First-principles data

1. InGaZnO4 (amorphous, bare surface), surface Ga atom (bonded to 4 O, and to N of the adsorbate; 1.9 Å below the adsorbate-free surface's top heavy atom) beside intact adsorbed SiH(NMe2)3, at a coverage of 0.86/nm²: r²SCAN+rVV10 (remark: one small patch, and a learned potential made the glass; at best metastable, as a reacted form is lower; a bond of the surface opens) Ga-O bond length (min) 1.81 Å, max. Ga-O bond distance 2.22 Å, Ga–N bond length to the adsorbate 1.97 Å
2. clean β-Ga2O3(010) surface, surface Ga atom (bonded to 3 O, and to C of the adsorbate; 0.1 Å below the adsorbate-free surface's top heavy atom) beside reacted hexafluoroacetylacetone (enol) (split into C5HF6O2 (on Ga and O) and H (on O)), at a coverage of 0.73/nm²: r²SCAN+rVV10 (remark: the surface is metastable, as it has a lower form; other products may be lower) Ga-O bond length (min) 1.80 Å, max. Ga-O bond distance 1.92 Å, Ga–C bond length to the adsorbate 2.01 Å